DFT results

HfSeH2 [R3m, No. 160], (0001) plane strained biaxially by -2.25%, remaining dimensions unchanged; hybrid DFT (HSE06); theoretical smallest direct gap: 1.248 eV; energy relative to the unstrained cell: 12.43 meV/atom; mean in-plane stress, positive in tension: -7.805 GPa
Sr3MoO6 [C2/m]; hybrid DFT (HSE06); theoretical smallest direct gap: 3.855 eV
zinc oxide (ZnO), biaxial ε∥ = +2.4%, (10-10) plane; TASK; theoretical smallest direct gap: 1.999 eV [experiment: unstrained ZnO (P63mc): band gap = 3.37 eV (300 K)]
Ag3As11 [Cm, No. 8]; hybrid DFT (HSE06); theoretical smallest direct gap: 1.220 eV
NaInSTe [Cc]; DFT-PBEsol; theoretical smallest direct gap: 1.496 eV
Ba5SSe4 [Immm, No. 71], +0.8% uniaxial deformation along [010]; hybrid DFT (HSE06); theoretical smallest direct gap: 2.968 eV
Ca2Zn3SSe4 [R3m, No. 160]; DFT-PBEsol; theoretical smallest direct gap: 1.399 eV
rock-salt barium telluride, at p = 1 GPa; B3PW91; theoretical smallest direct gap: 2.930 eV